* sodium orthoplumbate (Na4PbO4) (space group No. 2), electron self-trapping: r2SCAN (remark: no self-trapped carrier was found) polaron binding energy 0.00 eV